Sc2Pt2Al3Ge in Cm, #8 by r²SCAN => mean interband ε2 from 800 to 2500 nm 26
Rh4Al in I4/m, #87 by r²SCAN => mean interband ε2 from 800 to 2500 nm 89